formula	theory	compression modulus [GPa]	experiment
cubic barium stannate	PBEsol	150	bulk modulus 145.87 GPa (ceramic, 298 K, 95% dense, derived from measured E and G)